DFT results

compound & space group & system & method & energy of adsorption E$_{ad}$ of H bound to an anion [eV] \\
\hline
NaCa$_3$CeV$_3$O$_{13}$ & P2$_1$, no. 4 & (20-1)-oriented surface & r2SCAN+U & -1.35 \\
TiWO$_4$ & Cmmm, no. 65 & (010)-oriented surface, on: anion & r2SCAN+U & -0.07 \\